First-principles data

LiFe2Al (I4/mmm, #139); r²SCAN; V/N 12 A^3/atom
MgNiHfTi3O10 (P2/m, #10); HSE; net magnetization 0.0 μ_B/atom
AlHf2TaO8 (P2, #3); r²SCAN; net magnetization 0.0 μ_B/atom
LiBaAl3N4 (P42/m, #84), gap: HSE06, wavelength: 589, thickness: 500; r2SCAN with independent particles and HSE06's gap, at 589 nm; real part of the refractive index at 589 nm (provided the direct gap exceeds the photon energy) 2.22; Δn at 589 nm (for hν < direct E_g) 0.065